r2SCAN gives CuCo4Nb [F-43m] a reflectance (450 nm) of 56 %, a reflectance (550 nm) of 56 %, a reflectance (633 nm) of 60 % and a reflectance (650 nm) of 60 %.
r2SCAN predicts that MnMgLaSi2 [I-4m2] has a reflectance (450 nm) of 47 %, a reflectance (550 nm) of 47 %, a reflectance (633 nm) of 48 % and a reflectance (650 nm) of 48 %.